With AM05, we obtain for SrLi2GeSe2S2 (Fmm2) a cell volume per atom of 22.3 Å3/atom.
Calculations on Zn2SnSe4 (I-42m) with PBEsol yield a cell volume per atom of 24.9 Å3/atom.